First-principles data

La₂BiO₂ (I4/mmm, No. 139), sulfur-on-oxygen substitution, 1 out of 10 by r²SCAN -> density of states within about 0.4 eV of the Fermi level 0.176 states/eV per atom
Zr₂Co₃Si₅ (C2/c, No. 15), aluminum-on-silicon substitution (site 1 of 3), 1 out of 20 by HSE -> density of states within about 0.4 eV of the Fermi level 0.226 states/eV per atom, spin polarisation near the Fermi level -0.56 %, net spin moment of the cell 1.622 μB, largest spin moment on one atom 0.763 μB
W2MoCo3 (Pmm2) by HSE12s (remark: doubtful: the cells may be in different spin or electronic states, so their differences needn't come from the stated change) -> density of states within about 0.4 eV of the Fermi level 0.644 states/eV per atom
MgZr₆Sn (P6̄m2, No. 187), neutral zirconium-site vacancy (site 2 of 2), cell size N_atoms = 24 by r²SCAN -> density of states within about 0.4 eV of the Fermi level 0.929 states/eV per atom
rock-salt TaC, silicon-on-carbon substitution, 1 out of 27 by r2SCAN+D3(BJ)-ATM -> density of states within about 0.4 eV of the Fermi level 0.301 states/eV per atom
NbNi14Zn (P4/mmm) by optB88-vdW -> density of states within about 0.4 eV of the Fermi level 1.363 states/eV per atom, spin polarisation near the Fermi level -37.31 %, largest spin moment on one atom 0.671 μB
Ca₂Zn₄AlGe₃ (P4̄m2, No. 115), neutral germanium-site vacancy (4-fold site), cell size N_atoms = 40 by r²SCAN -> density of states within about 0.4 eV of the Fermi level 0.208 states/eV per atom
In₃Se₄ (R3̄m, No. 166), silver-on-indium substitution (3-fold site), 1 out of 12 by rVV10 -> density of states within about 0.4 eV of the Fermi level 0.231 states/eV per atom